First-principles data

* RbPbI2Br [Pmmm], initially P21/m: PET-OMat-S (machine-learned potential) relative energy E_rel (reference: Pmmm structure) 0.00 meV per atom
* Pb2SSe [P4/mmm]: RPBE (remark: doubtful: it includes the strain energy of another functional's geometry) relative energy E_rel (reference: Pmmm structure) 2.31 meV per atom
* Mg3ZnO4 [P4/mmm]: PBE relative energy E_rel (reference: Pmmm structure) 1.57 meV per atom